crystal	space group	system	method	remark	result
TiSi$_2$O$_6$	C222, orthorhombic	+1% biaxial strain in the (001) plane	CHGNet 0.3.0 (machine-learned potential)	-	E(ε) − E(0) 0.881 meV per atom; average of the two in-plane principal stresses (tension taken as positive) 0.857 GPa
WMo2	Fmmm	+2% uniaxial strain along [001], other dimensions held	PBEsol	doubtful	E(ε) − E(0) 8.151 meV per atom
CdSnSbBi	R3m	-	PET-OMAD-S (machine-learned potential)	-	C44 5.63 GPa; VRH Poisson's ratio 0.378; longitudinal wave speed c$_L$ in a polycrystal 2.751 km s⁻¹; transverse sound velocity v$_t$ of the polycrystalline aggregate 1.220 km s⁻¹; Θ$_D$ (elastic) 124.6 K
Li$_2$TiO$_3$	C2/c, monoclinic	-0.8% biaxial strain in the (001) plane	CHGNet 0.3.0 (machine-learned potential)	-	E(ε) − E(0) 0.657 meV per atom; average of the two in-plane principal stresses (tension taken as positive) -1.491 GPa
beta-Ti	-	-	r²SCAN	-	N(E$_F$) 2.139 states/eV per atom; mean magnitude of the group velocity on the Fermi surface 3.035 10⁵ m/s
HfWO$_5$	I4mm, tetragonal	-	LDA	-	density ρ 5.617 g/cc; mean NN distance 1.843 Å; lattice parameter a 5.227 Å; unit cell dimension c 9.571 Å; avg. NN distance at the Hf site (5 neighbors) 1.992 Å
Al2CS	P3m1	-	revTPSS	-	volume 15.5 Å3/atom
Mo3ReS7Te	Cm, no. 8	+2.25% biaxial strain parallel to (100)	PBE+D3(BJ)	-	first-shell Mo bond distance (max.) 2.452 Å; lattice strain Δd/d$_0$ of the (100) planes -1.159 %